DFT results

| compound | space group | system | observed | theory | remark | result |
|---|---|---|---|---|---|---|
| Al4AsP3 | Pm | - | - | DFT-LDA | - | hole mass (harmonic mean over directions) 0.209 m_e; highest zone-centre vibration of the computed cell 454.6 cm⁻¹; energy of mixing from AlP and AlAs in the R-3m structure 10.96 meV/atom |
| tin dioxide (SnO2) | P6_3mc | - | - | rev-vdW-DF2 | - | hole mass (harmonic mean over directions) 1.514 m_e |
| LaYTa2O8 | P2 | - | - | DFT (PBE) | - | hole mass (harmonic mean over directions) 2.296 m_e; energy of mixing from YTaO4 and LaTaO4 in the P2/c structure 11.11 meV/atom |
| Bi4S5Te | C2/m | - | - | revTPSS | - | hole mass (harmonic mean over directions) 0.347 m_e |
| ordered PbS0.8Se0.2 | R-3m | - | - | DFT-LDA | doubtful: the gap is so narrow that the bands may be inverted | hole mass (harmonic mean over directions) 0.096 m_e |
| InSbSe3 | R3m | - | - | PBE+D3(BJ) | - | hole mass (harmonic mean over directions) 0.376 m_e |
| spinel germanium nitride | - | - | - | DFT (PBE) | doubtful | hole mass (harmonic mean over directions) 0.777 m_e |
| CdSnI2Br2 | C2/m | - | - | DFT-LDA | - | hole mass (harmonic mean over directions) 0.962 m_e |
| ZrSnS4 | P2/m | ultrathin sheet, 2-layer-thick film | - | PBE+D3(BJ) | doubtful: the gap is so narrow that the bands may be inverted | hole mass (harmonic mean over directions) 0.331 m_e |
| HfSiO4 | I41/amd | - | - | DFT (PBEsol) | - | hole mass (harmonic mean over directions) 2.359 m_e |
| PtPdSe2Te2 | - | ultrathin sheet | - | r2SCAN meta-GGA | - | hole mass (harmonic mean over directions) 0.747 m_e |
| LaScTa2O8 | C222 | - | - | AM05 | doubtful | hole mass (harmonic mean over directions) 2.105 m_e |
| AlIn4GaN6 | Cm | - | - | DFT (PBEsol) | - | hole mass (harmonic mean over directions) 0.246 m_e; energy of mixing from Al5GaN6 and In5GaN6 in the P31m structure 0.497 meV/atom |
| W2S3Se | Pmn21 | - | - | PBE+D3(BJ) | - | hole mass (harmonic mean over directions) 0.682 m_e |
| ordered In0.5Ga0.25Al0.25P | Pm | - | - | DFT (PBEsol) | - | hole mass (harmonic mean over directions) 0.208 m_e; highest zone-centre vibration of the computed cell 417.0 cm⁻¹; energy of mixing from In3AlP4 and Ga3AlP4 in the Amm2 structure 20.48 meV/atom |
| ordered In0.75Al0.25P | Amm2 | - | - | DFT-LDA | - | hole mass (harmonic mean over directions) 0.182 m_e |
| Bi3AsSb4Se6Te6 | Pm | - | - | PBE+D3(BJ) | doubtful: the gap is so narrow that the bands may be inverted | hole mass (harmonic mean over directions) 0.128 m_e |
| ordered Cs0.5K0.5Sn2Cl5 | I422 | - | - | DFT (PBE) | - | hole mass (harmonic mean over directions) 1.975 m_e; highest zone-centre vibration of the computed cell 247.4 cm⁻¹ |
| ordered Cd0.4Hg0.2Zn0.4Te | Cm | - | - | DFT (PBE) | - | hole mass (harmonic mean over directions) 0.097 m_e; energy of mixing from Cd3Zn2Te5 and Hg3Zn2Te5 in the Imm2 structure 0.960 meV/atom |
| LaYTaNbO8 | C2 | - | - | DFT (PBE) | - | hole mass (harmonic mean over directions) 1.817 m_e |
| ordered CuI0.75Br0.25 | P-43m | - | - | GFN1-xTB (tight binding) | - | hole mass (harmonic mean over directions) 1.044 m_e; shear modulus (Hill average) 16.61 GPa; Young's modulus (Hill average) 45.11 GPa; highest zone-centre vibration of the computed cell 186.0 cm⁻¹; energy of mixing from CuI and CuBr in the F-43m structure 4.464 meV/atom; Poisson's ratio (Hill average) 0.358 |
| BiSbSe2Te | R3m | - | - | GLLB-SC | - | hole mass (harmonic mean over directions) 0.151 m_e |
| ordered Al0.5In0.5I3O9 | P3 | - | - | DFT (PBE) | - | hole mass (harmonic mean over directions) 2.916 m_e; energy of mixing from AlI3O9 and InI3O9 in the P63 structure 0.248 meV/atom |
| ordered Mg0.5Cd0.5Sn0.5Ge0.5O3 | R3 | - | - | r2SCAN meta-GGA | - | hole mass (harmonic mean over directions) 1.931 m_e |
| Hf2S3Se | Cm | sheet, 1 layer | - | r2SCAN+rVV10 | - | hole mass (harmonic mean over directions) 0.236 m_e |
| Na2LiBi3S6 | C2/m | - | - | DFT (PBE) | doubtful | hole mass (harmonic mean over directions) 0.872 m_e |
| ordered Ga0.6Al0.4P0.8As0.2 | Imm2 | - | - | DFT (PBE) | - | hole mass (harmonic mean over directions) 0.335 m_e; shear modulus (Hill average) 47.54 GPa; Young's modulus (Hill average) 118.0 GPa; Poisson's ratio (Hill average) 0.241; Vickers hardness (empirical estimate) 7.179 GPa |
| Sn3MgO4 | P-1 | - | - | DFT (PBEsol) | - | hole mass (harmonic mean over directions) 1.089 m_e |
| Li9BiSb2 | Immm | - | - | vdW-DF2 | - | hole mass (harmonic mean over directions) 0.283 m_e; highest zone-centre vibration of the computed cell 374.6 cm⁻¹; energy of mixing from Li3Bi and Li3Sb in the Fm-3m structure 1.202 meV/atom |
| bismuth telluride (Bi2Te3) | R-3m | - | hole mass = 0.2 m_e (300 K) | DFT-LDA | doubtful: the gap is so narrow that the bands may be inverted | hole mass (harmonic mean over directions) 0.056 m_e |
| Mg2PCl | P-6m2 | - | - | r2SCAN meta-GGA | doubtful | hole mass (harmonic mean over directions) 0.701 m_e |
| NbMoReS6 | Cm | - | - | DFT-LDA | - | hole mass (harmonic mean over directions) 0.863 m_e |